DFT results

TM predicts that Fe4RuCo4Ni (Pm) (remark: doubtful: it includes the strain energy of another functional's geometry) has a mixing enthalpy with respect to P4/m Fe5Co4Ni and P4/m Ru5Co4Ni of 24.62 meV/atom.